DFT results

r2SCAN+rVV10 run on bare amorphous Al2O3, reaction AlCl3* + pyridine(g) → AlCl3(py)* (py = pyridine) at a top Al atom (originally bonded to 3 O), 1.11 nm² cell (remark: not checked against measurements; a state may be metastable; one patch of a glass that a learned potential made) finished: energy change on ligand uptake = -1.14 eV